First-principles data

When SnMo3SiN5 (space group P-62m) is calculated with r²SCAN+rVV10, the formation energy from the elements is -0.41 eV/atom.
When LaYNiS5 (space group Cc) is calculated with r²SCAN+rVV10, the formation energy from the elements is -1.61 eV/atom.
When FrNdPo2 (space group P6_3/mmc) is calculated with r²SCAN+rVV10, the formation energy from the elements is -1.39 eV/atom.
When NiCuAu2 (space group P4/mmm) is calculated with r²SCAN, the formation energy from the elements is 0.03 eV/atom.
Experiment gives SrO2 (I4/mmm) a formation enthalpy of -151.71 kcal/mol. We ran r²SCAN on strontium peroxide (SrO2) (space group R-3) and found that its formation energy from the elements is -1.90 eV/atom.
When MgCO3 (R-3c) is measured, the formation enthalpy is -1095.8 kJ/mol, or -2.2714 eV/atom (magnesite, 298.15 K). When magnesite (MgCO3) (space group R-3c) is calculated with r²SCAN, the formation energy from the elements is -2.21 eV/atom.
When Bi2ZrO5 (space group P21/c) is calculated with r²SCAN+rVV10, the formation energy from the elements is -2.25 eV/atom.
When Ag2Ta2Se5 (space group P2_1/m) is calculated with r²SCAN+rVV10, the formation energy from the elements is -0.65 eV/atom.